DFT results

Crystal, Symmetry, System, Theory, Volume per atom [A^3/atom]
Pd4AuCuSn2, Pmmm, -1.5% biaxial strain in the (001) plane, SOGGA11, 17